crystal; system; theory; remark; result
initially bare Mo(110), then modified (added H: 21.5 per nm²); recoil ejection of MoH from the surface, kick along the outward normal to the group MoH as a whole with ligands that it shared with its neighbours, which has 10 Mo-Mo, 3 Mo-H and 1 H-Mo bonds to the surface and whose Mo lies 1.17 Å below the highest atom, 0.84 nm² cell at 0 K, one trajectory after a recoil of 10.29 eV, the departing fragment being the kicked atoms with any ligands that hung on them, less any that have broken away; r2SCAN molecular dynamics; -; "total on-site magnetic moment of the departing fragment's atoms at 111.9 fs 4.28 Bohr magnetons; total on-site magnetic moment of the departing fragment's atoms at 145.61 fs 4.48 Bohr magnetons; total on-site magnetic moment of the departing fragment's atoms at 187.99 fs 4.53 Bohr magnetons"
β-Si3N4(0001) with 6.0 NH2 and 6.0 NH per nm², then modified (NH2 replaced by Cl: 0.7 per nm²); recoil ejection of SiCl from the surface, kick along the outward normal to the group SiCl as a whole, which has 3 Si-N bonds to the surface and whose Si lies 2.30 Å below the highest atom, 1.50 nm² cell at 0 K, one trajectory after a recoil of 37.37 eV, the departing fragment being the kicked atoms with any ligands that hung on them, less any that have broken away; r2SCAN molecular dynamics; -; "total on-site magnetic moment of the departing fragment's atoms at 39.71 fs 0.03 Bohr magnetons; total on-site magnetic moment of the departing fragment's atoms at 46.35 fs 0.04 Bohr magnetons; total on-site magnetic moment of the departing fragment's atoms at 54.13 fs 0.03 Bohr magnetons; total on-site magnetic moment of the departing fragment's atoms at 96.87 fs 0.58 Bohr magnetons"
HBr-dosed clean amorphous HfO2, 7.5 HBr/nm²; recoil ejection of HfBr3 from the surface, kick along the outward normal to the group HfBr3 as a whole, which has 2 Hf-Br and 1 Hf-O bonds to the surface and whose Hf lies 1.29 Å below the highest atom, 1.19 nm² cell at 0 K, one trajectory after a recoil of 3.584 eV, the departing fragment being the kicked atoms with any ligands that hung on them, less any that have broken away; r2SCAN molecular dynamics; "may be off, as the trajectory didn't conserve energy well; a learned potential made the glass"; "total on-site magnetic moment of the departing fragment's atoms at 41.8 fs 0.00 Bohr magnetons; total on-site magnetic moment of the departing fragment's atoms at 91.3 fs 0.00 Bohr magnetons; total on-site magnetic moment of the departing fragment's atoms at 154.3 fs 0.00 Bohr magnetons; total on-site magnetic moment of the departing fragment's atoms at 235.3 fs 0.00 Bohr magnetons; total on-site magnetic moment of the departing fragment's atoms at 329.8 fs 0.00 Bohr magnetons; total on-site magnetic moment of the departing fragment's atoms at 424.3 fs 0.00 Bohr magnetons"